First-principles data

* reaction Ni(tmeda)Cl2* → Ni(CH3N(CH2)CH2CH2N(CH3)CH3)Cl2* + H* on Al/Ni-terminated NiAl(110) precovered with 11.0 H per nm², 1.64 nm² cell, tmeda: tetramethylethylenediamine: optB88-vdW//rev-vdW-DF2 (remark: the same calculation in rev-vdW-DF2 missed its lab check on clean surfaces' barriers; any barrier to entering the layer is left out) saddle-point energy with respect to the gaseous reactant -0.34 eV
* rock salt magnesia, Ti-vacancy pair (Ti(Mg)–Va(O)), in its lowest form at each charge: DD-r2SCAN (remark: not checked against measurements) ΔV_rel (q = -1, EF = EV) 8.3 Å³, charge-state -1 relaxation volume, Fermi level pinned to the conduction band edge -2.1 Å³
* low-cristobalite SiO2(101) (single-silanol coverage: 4.9 nm⁻²), loss peak (mostly the O-H stretch of weakly hydrogen-bonded OH bonded to Si) in the infrared difference spectrum (after less before, reacting groups only, field normal to the surface, 20 cm-1 line width) of the step O-HfCl3* + N2H4 → O-HfCl2(NHNH2)* + HCl (earlier: HfCl4 binds at O-H and loses Cl as HCl), 1.6 nm² cell: r2SCAN+rVV10 (remark: such values missed their lab check in r2SCAN+rVV10; the product may have lower forms) harmonic vibrational wavenumber ν̃ 3777 cm^-1
* monoclinic HfO2(001) ALD starting surface with 7.6 bridging hydroxyls (OH) per nm², reaction O-H* + Ta(NtBu)(NEt2)3 → O-Ta(NtBu)(NEt2)2* + HNEt2 (first ligand exchange), 1.06 nm² cell: r2SCAN+rVV10 (remark: this method missed its lab check on barriers; a lower path may exist; the path ends above the lowest product, and the step's own rise may be far lower) Ea,overall incl. desorption (largest energy increase from any state to a later one) 1.09 eV
* (0001)-oriented beta-Si3N4 with surface concentrations of 6.0 NH2/nm2 and 6.0 NH/nm2, reaction N-SiH2(NHtBu)* + H → N-SiH2* + tBuNH2 (ligand's removal by a hydrogen atom; following N-H* + SiH2(NHtBu)2 → N-SiH2(NHtBu)* + tBuNH2; the grafted Si is bonded to one NH of the surface), 1.50 nm² cell: RPBE//r2SCAN+rVV10 (remark: not checked against measurements; includes a rearrangement after desorption; the saddle covers only part of the step) overall ΔE‡ including the desorption step (greatest rise from any state to any that follows it) 0.50 eV
* one Fe atom on free-standing monolayer 1H-WSe2 with O in place of one Se of the upper face: r2SCAN+rVV10 (remark: this method missed its lab check) E_sheet + E_free atom − E_sheet+atom at the most stable site 1.59 eV, saddle-point energy for permeation relative to the free atom -0.18 eV, energy at the most stable site relative to bulk Fe 3.30 eV, ETS for penetration vs. bulk Fe 4.70 eV, relative energy of the deepest site (zero: adatom on pristine sheet) -0.30 eV, transition-state energy for passing through the sheet, relative to an adatom on the pristine sheet 1.10 eV
* a-InGaZnO (In:Ga:Zn = 1:3:6), In atom (bonded to 5 O; 3.73 Å from the defect) at an O vacancy (charge +2; the missing O was bonded to 3 In and 1 Zn; nearest metals Zn at 2.4 Å, In at 2.4 Å, In at 2.5 Å, In at 2.7 Å and In at 2.9 Å): HSE06 on r2SCAN geometries (remark: such values missed their lab check, which had only other elements; a learned potential made the glass; includes a lasting rearrangement of the glass) C_Q (e²qQ/h) of ¹¹⁵In -190 MHz
* SiH3 on the Co/Si-terminated (100) surface of CoSi at an initial CH2CHCH2 coverage of 3.4 nm⁻², 1.17 nm² cell: rev-vdW-DF2 (remark: this method missed its lab check on clean surfaces; the layer rearranges into a higher form than its reference, and a lower one may exist) formation energy relative to SiH4(g) and H2(g) -0.83 eV, change in adsorption energy relative to the clean surface (positive = weaker binding) 0.38 eV
* bare NiSi(010), in the setting Pnma, whose b is the shortest axis, O atom (bonded to H and C, and to Si of the surface) of intact adsorbed tBuOH, coverage 0.89 per nm²: PBEsol ΔSCF on r2SCAN+rVV10 geometries (remark: its lab check passed, but had no case like this; the thin slab distorts; the surface is metastable, as it has a lower form) O 1s binding energy (referenced to the Fermi level, calibrated to one measured line) 533.68 eV
* crystalline AlAs (F-43m) containing 6.25 Si_As impurities per hundred As sites (1.4×10²¹ cm⁻³), periodic array of neutral dopants, at the undoped r2SCAN lattice, no spin-orbit coupling: r²SCAN (remark: the same calculation in HSE06 missed its lab check) calculated band-gap change ΔEg for jellium hole doping of the pure host to the same carrier concentration 0.049 eV, optical effective mass m*_opt of the dopant-free host with as many holes and a uniform neutralizing background 0.583 mₑ, unscreened free-carrier plasma energy of the dopant-free host under p-type jellium doping to the same carrier concentration 1.80 eV
* HfZrO4 (Pc), Mg on Hf's site next to N on O's site, polar orthorhombic phase, Hf and Zr in alternate (001) planes, charge +2, spin 1/2, on the O site with 2 Hf and 1 Zr at a mean 2.11 Å, about C1 symmetry, nucleus: O with 1 N at 1.36 Å, 2 Zr at 2.25 to 2.40 Å and 1 Mg at 2.33 Å, 1.36 Å from the atom with the most spin: DD-PBE0 on HSE06 geometries ¹⁷O Fermi contact term -16.4 MHz, ¹⁷O dipolar hyperfine coupling T (A∥ = a_iso + 2T) -24.3 MHz, electric quadrupole interaction constant eQV_zz/h of O-17 -12.6 MHz, Voronoi spin population of the atom 0.130 electrons
* cubic boron nitride, C-S pair (C(N)–S(N)), charge 0, atom: B with 1 C at 1.54 Å, 2 N at 1.55 Å and 1 S at 1.78 Å, 1.5 Å from the defect: r2SCAN ΔSCF (remark: such values missed their lab check, which had only other elements) B 1s core-level shift relative to the perfect crystal -1.39 eV, initial-state B 1s binding-energy shift with respect to the pristine crystal -1.13 eV, core-hole screening component of the boron 1s XPS chemical shift vs. the defect-free crystal -0.26 eV
* fluorinated In2O3(111) surface of the bixbyite phase at a F coverage of 3.4 nm⁻², ligand transfer F* + Ga(NMe2)3 → NMe2* + GaF(NMe2)2, which hands NMe2 to a top In atom (originally bonded to 3 O and 3 F), 1.78 nm² cell: rev-vdW-DF2//r2SCAN+rVV10 (remark: not checked against measurements; its electronic state is in doubt; the product has a lower form) energy of the separated products relative to the separated reactants 1.01 eV, energy to desorb the gaseous product 1.83 eV
* splitting of surface-bound HCOOH into surface-bound CHOH and O on the rhodium (111) surface already carrying 1.9 ethylcyclopentadienyl ligands per square nanometer, 1.57 nm² cell: rev-vdW-DF2 (remark: this method missed its lab check on clean surfaces' barriers; any barrier to entering the layer is left out) saddle-point energy with respect to the gaseous reactant 0.23 eV
* Al2O3/As-terminated GaAs(001), Al atom (bonded to 4 O at 1.79 to 1.91 Å and 1 Cl at 2.32 Å; bonded to the added Cl; 2.1 Å into the amorphous Al2O3 from the interface) at an As dangling bond (backed by two Ga) with added Cl (charge 0; 0.5 Å into the GaAs from the interface) in a stack: PBEsol ΔSCF on HSE06 geometries (remark: atoms' shifts narrowly missed their lab check; one small model of the interface; the passivant doesn't stay bonded at the defect; the defect has rebonded away from its first site; the frozen core made Al's shifts 12% off in test molecules) Al 2p XPS peak shift toward higher binding energy from the average position inside the amorphous Al2O3 before the defect is introduced -0.13 eV, Al 2p binding energy shift due to initial-state effects, relative to the line averaged over the interior of the amorphous Al2O3 before the defect is introduced 0.18 eV, final-state term in ΔEB(Al 2p), taking the interior mean of the defect-free amorphous Al2O3 as zero -0.31 eV
* NbP (I41md), free-standing 1.71 nm diameter [100] nanowire, 48 atoms per repeat, as Nb24P24: r²SCAN (remark: magnetic here, unlike the bulk, perhaps spuriously) largest atomic moment, m_max 0.76 μB, algebraically smallest magnetic moment on any atom (largest moment defined as positive) -0.62 μB, sum of local magnetic moments per 48-atom cell 1.07 μB
* Co_i in amorphous AlN, charge +2, mean over cells' lowest sites: r²SCAN (remark: a learned potential made the glass) QTAIM charge of Co 0.74 e, N↑ − N↓ 2.3 μB
* amorphous Ga2O3, O atom (bonded to 3 Ga; 3.91 Å from the defect) at an O vacancy holding one H (charge +1; as H on metal; the missing O was bonded to 3 Ga; nearest metals Ga at 1.7 Å, Ga at 1.9 Å, Ga at 2.3 Å, Ga at 3.0 Å and Ga at 3.7 Å): r²SCAN (remark: not checked against measurements; a learned potential made the glass; without the cell's charged background, about 0.2 eV higher per unit of positive charge; with the core hole its sign may differ) initial-state chemical shift of the O 1s binding energy from its mean in the defect-free film -0.24 eV, O 1s binding energy shift without final-state effects, relative to the same atom in the absence of the defect 0.05 eV
* Ga3AlP4 (gallium aluminum phosphide) (P-43m), Nb-on-Al substitution (Nb(Al)), an ordered alloy: r²SCAN Bader charge of the Nb atom in charge state +2 1.61 e, Bader charge of the Nb atom in charge state +1 1.50 e, Bader charge of the Nb atom in charge state 0 1.34 e
* monolayer-H-terminated diamond(111) (one H per top C), O atom (in OH; bonded to H, and to C of the surface) of reacted atomic O (turned into OH (with H from the slab, on C)), coverage 1.14 per nm²: HSE06 ΔSCF on r2SCAN+rVV10 geometries (remark: not checked against measurements; other products may be lower) ΔBE(O 1s) vs. gas-phase H2O (reference O bonded to 2 H) -3.50 eV
* bond cleavage in adsorbed C2H6 yielding C2H5* + H* on the Mo/Si termination of tetragonal MoSi2(110): rev-vdW-DF2 C-H bond length in the transition state (breaking bond) 1.71 Å, absolute value of the transition-state imaginary frequency, frozen slab 693 cm^-1, net atomic Bader charges summed over the adsorbate in the transition state -0.49 e, zero-point energy contribution to the forward activation barrier -0.14 eV
* hydrogen interstitial in the subsurface region of θ-CuAl2(001) (Al-terminated), 1.4 H atoms/nm², most stable site 2.15 to 5 Å deep: BEEF-vdW on rescaled rev-vdW-DF2 geometries (remark: the same calculation in rev-vdW-DF2 missed its lab check on pure metals) energy change per hydrogen atom absorbed from H2 gas (negative if energy is released) 0.55 eV, ΔE vs. H(ads) 0.56 eV
* Si–Si bond oxidation in SiF3-SiH2F (Si cluster model) by aqueous HO2⁻, 3 further explicit waters, etchant at 1 mol/L, multistep oxidation: r2SCAN-D4/SMD//B3LYP-D4 (remark: this method missed its lab check) ΔG of the reactant complex vs. separated reactants (25 °C) 11.5 kJ mol⁻¹, Gibbs free energy of the first transition state (Si-O bond formation and 2 H transfers) relative to the separated reactants at 25 °C 10.8 kJ mol⁻¹, G(first intermediate, adduct) − G(separated reactants) at 25 °C -80.2 kJ mol⁻¹, Gibbs energy of the second transition state relative to the separated reactants (Si-O forms, Si-O breaks and H transfer, 25 °C) -40.0 kJ/mol, Gibbs energy of the second intermediate relative to the separated reactants, with the bond intact, 25 °C -66.9 kJ mol⁻¹, TS3 ΔG relative to infinitely separated reactants, Si-O bond formation, Si-Si bond cleavage, O-O bond cleavage and H transfer, 25 °C -77.5 kJ mol⁻¹
* wurtzite GaN with Fe on 4.17% of the cation sites, stress-free, one quasi-random Ga46Fe2N48 cell: LDA (remark: not checked against measurements) open-circuit LA velocity along c, vL^D 8.08 km/s